Simulation summary

compound & space group & case & theory & remark & equilibrium activation energy for diffusion by the Si vacancy mechanism, relative to its most stable site (Ni-rich limit) [eV] & equilibrium Ea for Si-vacancy-assisted diffusion from the ground-state site, Si-rich [eV] \\
\hline
orthorhombic nickel monosilicide (NiSi) & Pnma & K impurity, chemical potentials bounded by the elemental phases or spontaneous vacancy formation, competing compounds not considered & PBEsol on r2SCAN geometries & the same calculation in r2SCAN missed its lab check; this route is in doubt & 1.18 & 2.36 \\